Simulation summary

Formula & Symmetry & Case & Theory & Remark & Surface energy σ [J m⁻²] \\
\hline
Bi$_{12}$In$_3$CrO$_{28}$ (103) surface & No. 1 & - & r2SCAN & - & 0.57 \\
trirutile cobalt tantalate (110) surface & - & - & r2SCAN & - & 1.03 \\
W7Mo24Pt & Fm-3m & (311) surface & r2SCAN & - & 3.31 \\
Li2SnN2 & I-42d & (112) surface & r2SCAN & may be polar & 1.48 \\
AgCdInSe$_3$ (010) surface & No. 20 & - & r²SCAN+rVV10 & - & 0.48 \\
Sc$_2$Ti$_2$O$_7$ (331) surface & No. 227 & - & r2SCAN & - & 0.97 \\
CuHg2AlS4 & I-42m & (001) surface & r²SCAN+rVV10 & - & 0.45 \\
SnIrSe (100) surface & No. 61 & - & r2SCAN & - & 1.07 \\
wurtz-stannite Ag$_2$CdGeS$_4$ (010) surface & - & - & r2SCAN & - & 0.21 \\
BiScO$_3$ (bismuth scandate) & No. 161 & (01$\bar{1}$2) surface & r2SCAN & - & 0.75 \\
CaGa$_2$S$_4$ (calcium thiogallate) & No. 66 & (011) surface & r²SCAN+rVV10 & - & 0.38 \\
Ag$_2$HgSnTeSe$_3$ (110) surface & No. 8 & - & r²SCAN+rVV10 & - & 0.36 \\
triclinic silver dimolybdate (1$\bar{1}$1) surface & - & - & r2SCAN & - & 0.37 \\
Cr2NbO8 & C2/m & (100) surface & r²SCAN+rVV10 & perhaps lowered by a distortion & 0.59 \\
Be$_{26}$PdSe$_{27}$ (110) surface & No. 216 & - & r2SCAN & - & 0.51 \\
Ca$_5$Ga$_2$As$_6$ (110) surface & No. 55 & - & r²SCAN+rVV10 & - & 0.86 \\
Sr$_8$P$_5$F (110) surface & No. 82 & - & r²SCAN+rVV10 & - & 0.68 \\
CsLuCdTe3 & Cmcm & (010) surface & r²SCAN+rVV10 & - & 0.29 \\
YFe$_2$SiC (111) surface & No. 63 & - & r²SCAN+rVV10 & - & 2.35 \\
GdAl4 & Imma & (011) surface & r2SCAN & - & 1.19 \\
CaPd6Bi & P4/mmm & (111) surface & r2SCAN & - & 1.20 \\
PbLa$_2$Te$_4$ (100) surface & No. 122 & - & r2SCAN & - & 0.35 \\
ZnGa2SiAs4 & I-42m & (101) surface & r2SCAN & - & 0.94 \\
Ba8AuTa7O16N8 & P4mm & (100) surface & r2SCAN & - & 1.01 \\
Ca$_2$AuZn$_5$ (112) surface & No. 63 & - & r2SCAN & - & 0.93 \\
Ba$_{24}$Sr$_{11}$ZnO$_{36}$ (011) surface & No. 6 & - & r2SCAN & - & 0.44 \\
V$_3$GaC$_2$ (20$\bar{2}$1) surface & No. 194 & - & r2SCAN & - & 2.17 \\
ErCu4Ag & F-43m & (110) surface & r²SCAN+rVV10 & - & 1.94 \\
Cu33Ag7 & P1 & (010) surface & r2SCAN & - & 1.48 \\
BaHo$_2$FeS$_5$ (001) surface & No. 140 & - & r2SCAN & - & 0.65 \\
GaAlBi2 & I-42d & (110) surface & r²SCAN+rVV10 & - & 0.55 \\
Gd$_8$MnAl$_7$O$_{24}$ (021) surface & No. 2 & - & r2SCAN & - & 1.45 \\